Within PET-MAD-S 1.6 (machine-learned potential), TaMo3C4 (space group Pm-3m) (remark: doubtful: the cell and its end members may not have kept one structure) is found to have a mixing energy relative to TaC and MoC in the Fm-3m structure of 0.410 meV per atom.

TaMoC2 (space group P4/mmm) was studied in PET-MAD-S 1.6 (machine-learned potential), where its mixing energy relative to TaC and MoC in the Fm-3m structure equals -1.689 meV per atom.

Within LDA, Ta3MoC4 (space group Pm-3m) (remark: doubtful) is found to have a mixing energy relative to TaC and MoC in the Fm-3m structure of -2.534 meV per atom.